DFT results

tetragonal WGeSi (space group I4mm); SevenNet-l3i5 (machine-learned potential); elastic constant C44: 108.8 GPa